Li2KSb in Pmmn, orthorhombic, (010) slab, 14.0 Å thick film by HISS+SOC -> calculated band gap 1.69 eV
D019 GaFe3 by PBEsol+DMFT -> largest lasting moment of a d shell in the paramagnet 1.669 μB, largest instantaneous moment of a d shell 2.287 μB